DFT results

1. ferruccite (NaBF<sub>4</sub>) [Cmcm]: PBE enthalpy of formation -2.95 eV per atom [experiment: formation enthalpy = -1844.7 kJ/mol (298 K)]
2. CaPb<sub>2</sub>Br<sub>2</sub>F<sub>4</sub> [P4mm]: r²SCAN+rVV10 V/N 25.2 Å³ per atom
3. Li5Pd6In5 [C2/m]: r²SCAN+rVV10 density 8.03 g/cc, cohesive energy 3.54 eV per atom, DOS at the Fermi level 0.328 per eV per atom
4. Rb2MoBr4 [P4/mmm]: r²SCAN+U V/N 39.1 Å³ per atom
5. Ta<sub>2</sub>VCo [Amm2]: r2SCAN density 13.11 g/cc, ΔE vs. competing phases 71 meV/atom, cohesive energy 6.43 eV per atom, DOS at the Fermi level 0.86 per eV per atom
6. sinoite (Si<sub>2</sub>ON<sub>2</sub>): r2SCAN enthalpy of formation -1.83 eV per atom [experiment: formation enthalpy = -887.5 kJ/mol (sinoite, 298.15 K)]
7. GdScBi [I4/mmm]: PBE V/N 28.1 Å³ per atom
8. ZnCo<sub>4</sub>O<sub>5</sub> [I-4m2]: r²SCAN+U maximum on-site magnetic moment 2.45 μB, magnetization 0.00 T, energy change from FM to the most stable non-FM ordering -77 meV per magnetic atom